Calculated properties

PBEsol predicts that Ge_C in Hf4CN3 (space group Pm-3m, no. 221) (1 out of 4) has a substitution energy E_sub of 4.59 eV. PBE+D3(BJ) gives ordered W0.5Mo0.5Te2 (space group Cm, no. 8) an average layer-to-layer distance of 6.862 Å.